First-principles data

1. wurtzite GaN (space group P6$_{3}$mc, hexagonal), Mn substitutional on Ga, charge q = 0, 2S = 4, n$_{def}$ = 1×10²⁰ cm⁻³, direction-averaged: r²SCAN + T-matrix and Boltzmann transport (remark: this method missed its lab check; leaves out scattering by the defect's spin or reorientation) lattice thermal conductivity κ$_{L}$ at 200 K 173 W/(m·K), lattice thermal conductivity κ$_{L}$ at 400 K 102 W/(m·K), lattice thermal conductivity κ$_{L}$ at 600 K 73.2 W/(m·K)
2. bromellite (BeO), Be vacancy, charge state -2, free-carrier scattering neglected, defect concentration 1 × 10²⁰ cm⁻³, directionally averaged: HSE06 (partly with r²SCAN force constants) + T-matrix and Boltzmann transport (remark: the same calculation in r2SCAN missed its lab check on dopants that give free carriers; the defect's scattering is probably a little low; a lower structure may have been missed; this charge state may not be the stable one) lattice thermal conductivity κ$_{L}$ at 200 K 298 W/(m·K), lattice thermal conductivity κ$_{L}$ at 400 K 150 W/(m·K), lattice thermal conductivity κ$_{L}$ at 600 K 106 W/(m·K)